TcNb3 (P4/mmm), (110) slab; r²SCAN (remark: on (110), with the saddle 2.41 eV below the gas); barrier to splitting gaseous N2 in r2SCAN: 0.00 eV
MgHf(SO4)3 (R3c); HSE06; calculated band gap: 6.73 eV
Ca3NBr3 (P21/m), (10-2) surface; r²SCAN; surface energy: 0.21 J/m2
Sc2Se3O9 (P63/m); r²SCAN; net magnetic moment: 0.00 μB/atom
IrSbS (Pca21); a search for surface states (r²SCAN); calculated reach of empty surface states into the gap: 0.11 eV; calculated reach of filled surface states into the gap: 0.33 eV; calculated part of the gap that surface states fill: 0.44 eV
Fe2YBaO5 (Pmma); HSE06; calculated least direct gap: 2.04 eV
Ti3GaC2 (P63/mmc), (10-10) surface; PBEsol; surface energy: 2.24 J/m2
CoAs2O6 (P-31m), neutral O monovacancy (V_O), O-rich limit; r²SCANh; formation energy: 4.02 eV
Na2ZnSnSe4 (I-4); HSE06; calculated band gap: 2.43 eV
Zn2Si2AsP3 (C2); HSE06; calculated least direct gap: 1.89 eV
orthorhombic InAgS2, (110) slab; r²SCAN (remark: may be polar); surface energy: 0.46 J/m2
Cu2Te (C2/m); r²SCAN+rVV10; net magnetic moment: 0.00 μB/atom
GaMnB (Cmmm); r²SCAN; volume: 11.7 Å³/atom
orthorhombic perovskite VCaO3; r²SCAN+U; net magnetic moment: 0.00 μB/atom
calcite-type CdCO3; derived from HSE06, and from the study of self-trapping (r²SCAN+rVV10, with the carrier's self-interaction removed), with any spin-orbit correction; calculated band gap, with any spin-orbit shift, less the depth of the self-trapped hole's level: 3.61 eV
Tl2HgO (R3m); r²SCAN; holes' distance to the next band at their edge: 1.57 eV
Ir3FeSm2 (R-3m); r²SCAN; bulk modulus: 172 GPa
Mo8Ta (I4/mmm); r²SCAN; volume: 15.9 Å³/atom
Zr3GaC (Pm-3m); r²SCAN; density: 6.48 g/cm³; cohesive energy: 6.13 eV/atom; states at Fermi level: 0.421 per eV per atom
Hf2CN (R-3m), (10-14) slab; learned potential, on a structure that it relaxed and DFT didn't; adsorption energy of CO by a learned potential, on a structure that it relaxed and DFT didn't: -0.61 eV
Co15Ba16SbO48 (P-1); r²SCAN+U; bulk modulus: 92 GPa
BaSrO2 (R-3m); an optimally tuned hybrid (PBE-based); tuned share of exact exchange at short range: 24.8 %; spread of the Wannier function that it's tuned on: 1.50 Å²
OsV7 (I4/mmm); r²SCAN; shear modulus: 57 GPa; Young's modulus: 157 GPa
inverse spinel Ga2FeO4 (Imma); r²SCAN+U; volume: 10.4 Å³/atom